Crystal, Space group, Case, Method, Cell volume per atom [Å³ per atom]
Ag2HgPbS2Te2, Aem2, -, r²SCAN, 30
La2Cu2Au3, "C2/m, no. 12", at a pressure of 3 GPa, SG4, 20
Ba2HfOS3, "Immm, no. 71", "(001) biaxial strain, ε = -1%", PBEsol, 23
Mg6S3Se2Te, "R3m, no. 160", -, MACE-MPA-0 (machine-learned potential), 26
Nb8Fe, "Fmmm, no. 69", at a pressure of 8 GPa, r²SCAN, 16
Co5CuAl4, P4/mmm, -, r²SCAN, 11
RhIn3, "P42/mnm, no. 136", at a pressure of 2 GPa, PET-OMat-S (machine-learned potential), 22
Cu2HgSnSSe3, "Amm2, no. 38", -, PBEsol, 23
Cs2MnF6, P-3m1, -, mBEEF, 19
Cu2ZnGeS4, Ama2, -0.75% biaxial strain in the (100) plane, PBEsol, 18
NbW3Se7Te, "P3m1, no. 156", under uniaxial strain of +1.5% in the [1-100] direction, r²SCAN+D3(BJ), 22
AgAlSnSe4, "I-4, no. 82", -, PBEsol, 26